VTi$_5$C$_6$ (space group C2/m), +1.5% biaxial strain in the (100) plane, other dimensions held | MACE-MPA-0 (machine-learned potential) | energy difference ΔE with respect to the unstrained lattice: 9.273 meV atom⁻¹ | average in-plane stress (tensile positive): 9.623 GPa
Zr$_6$PdBi$_2$ (space group P$\bar{6}$2m) | HSE06 hybrid DFT | calculated energy band gap: 0.00 eV
Ga$_4$AlAs$_3$Sb$_2$ (space group Imm2), at 1 GPa | HLE16 | electron band mass: 0.04 mₑ
CaFeGe$_2$ (space group Cmcm) | r2SCAN meta-GGA | heat of formation: -0.31 eV atom⁻¹
Nb$_5$W$_4$Co (space group P4/mmm) | DFT (PBEsol) (remark: not the ground state; doubtful) | volume per atom: 16.0 Å³/atom
MgZn5Se2Te4 (space group P3m1) | PET-OMat-S (machine-learned potential) | G$_{VRH}$: 19.64 GPa | aggregate Young's modulus Y (VRH): 51.19 GPa | c$_{11}$: 70.19 GPa | c$_{12}$: 32.57 GPa | c$_{13}$: 24.55 GPa | c$_{33}$: 87.37 GPa
LiTaO$_2$ (space group P6$_3$/mmc) | SevenNet-0+D3(BJ) (machine-learned potential) (remark: without LO-TO splitting) | highest optical phonon frequency at Γ: 784 cm^-1
tetragonal Mo2B (space group I4/mcm), +1% biaxial strain in the (001) plane, other dimensions held | r2SCAN meta-GGA | density of states within about 0.2 eV of the Fermi energy: 0.671 states/eV per atom | energy difference ΔE with respect to the unstrained lattice: 5.178 meV atom⁻¹ | average in-plane stress (tensile positive): 6.652 GPa
SrPb$_2$Te$_3$ (space group P$\bar{3}$m1) | HSE06 hybrid DFT | c$_{13}$: 29.71 GPa | c$_{33}$: 59.83 GPa | c$_{44}$: 35.46 GPa | Voigt-Reuss-Hill Poisson ratio ν$_{VRH}$: 0.250 | longitudinal sound velocity v$_l$ (polycrystalline): 3.209 km s⁻¹ | aggregate shear-wave velocity V$_S$: 1.852 km s⁻¹
zinc aluminate (space group P$\bar{4}$2m) | DFT (PBEsol) (remark: doubtful) | hole effective mass (harmonic mean over directions): 4.088 mₑ
Ta6TiV3Ag2 (space group I4mm), on the lattice of Zr6TiV3Ag2 | r2SCAN meta-GGA | mean nearest-neighbour distance: 2.866 angstrom | mean first-shell distance ⟨R⟩ for the Ta site: 3.098 angstrom
Mg$_2$Co$_3$Ga (space group R$\bar{3}$m) | DFT-LDA | density of states within about 0.2 eV of the Fermi energy: 1.052 states/eV per atom | spin polarization near E$_F$: -56.59 % | max. atomic spin moment m$_s$: 1.167 Bohr magnetons
TiVCr (space group Imma), on the lattice of TiTaCr | DFT (PBEsol) | bulk modulus: 123 GPa
BaTiRuO$_6$ (space group P$\bar{3}$1m) | optPBE-vdW | density of states within about 0.4 eV of the Fermi energy: 0.804 states/eV per atom
La2YAg3O6 (space group C2/m) | DFT (PBEsol) (remark: doubtful) | hole effective mass (harmonic mean over directions): 2.666 mₑ
AlB$_2$N$_2$P (space group P3m1) | DFT (PBEsol) | volume per atom: 9.4 Å³/atom